## BaSrGeAs2 [P21], +0.75% biaxial strain in the (001) plane
PBEsol results
computed band gap: 0.54 eV

## InAlSc2S6 [Cm]
MS1 results
remark: doubtful: the cells may differ in a second way, such as a distortion that only some of them made, so their differences needn't come from the stated change
computed band gap: 1.56 eV

## CoNb15 [Cmmm], under uniaxial strain of +0.8% in the [010] direction
PBEsol results
computed band gap: 0.00 eV

## PdZrGe2 [P4/nmm]
r2SCAN results
computed band gap: 0.00 eV

## C24H18N6 [P-1], at 1.5 GPa
rVV10 results
remark: doubtful: the cell isn't fully relaxed
computed band gap: 0.13 eV

## Zn2AgMgSe4 [P1]
r2SCAN results
computed band gap: 0.00 eV

## Hf3TaFe4 [P4/mmm]
HSE06 results
computed band gap: 0.00 eV

## In4SiS3 [Cmmm]
HISS+SOC results
computed band gap: 0.00 eV

## CdIr2Nd [Pmma], same cell size and shape as NdCo2Cd
HSE12s results
remark: 4f levels left out
computed band gap: 0.00 eV

## C3H3N3S3 [P-1], at 2 GPa
HSE06+D3(BJ) results
computed band gap: 2.82 eV

## LaPtPb2Si [I4mm], -1.2% uniaxial strain along [110]
OFR2 results
computed band gap: 0.00 eV

## LuCu2Ni2In [P-4m2]
mBEEF results
computed band gap: 0.00 eV

## MoSe2 (molybdenum diselenide) [P-6m2], at 1 GPa
rev-vdW-DF2 results
computed band gap: 0.80 eV
experiment: MoSe2 (2H, P63/mmc) at ambient pressure: band gap 1.1 eV (bulk, indirect)

## TiW2Se4Te2 [P3m1]
HSE06 results
computed band gap: 0.00 eV

## PbP2O6F2 [P-3]
rev-vdW-DF2 results
computed band gap: 2.38 eV

## Sn3S2Te4 [P3m1], under uniaxial strain of +1.5% in the [11-20] direction
HSE06+D3(BJ) results
computed band gap: 0.00 eV

## YB6 (yttrium hexaboride) [Pm-3m], under uniaxial strain of +3% in the [111] direction
HSE06 results
computed band gap: 0.00 eV

## C9H5N [P-1], -0.75% (001) biaxial strain
HSE06+D3(BJ) results
computed band gap: 3.86 eV

## Sb4N6O [Pnnm]
r²SCAN+D4 results
computed band gap: 1.53 eV

## MoLi3O3F3 [R3]
HSE06 results
computed band gap: 5.74 eV

## InZn2La [Fm-3m]
HSE06 results
computed band gap: 0.00 eV

## Cd4PbSe5 [Imm2], under uniaxial strain of -3% in the [001] direction
HSE06 results
computed band gap: 1.93 eV

## Nb4Li3NaO12 [Im-3m]
r²SCAN+rVV10 results
computed band gap: 2.11 eV

## BeCu2SiTe4 [I-42m]
HSE06 results
computed band gap: 0.82 eV